Simulation summary

1. Sb2S1.5Se1.5 (space group Pnma, orthorhombic), random mixed crystal: r2SCAN+rVV10 average antimony–sulfur nearest-neighbour (NN) separation 2.58 Å, average antimony–selenium nearest-neighbour (NN) separation 2.70 Å
2. Al2.5Co1.5C3 (space group R-3m), random alloy: DFT (r2SCAN) (remark: One of its two starts of the spins gave no result, and may have been far lower, so its energies are only upper limits) average aluminum–carbon nearest-neighbour (NN) separation 2.04 Å, average cobalt–carbon nearest-neighbour (NN) separation 2.00 Å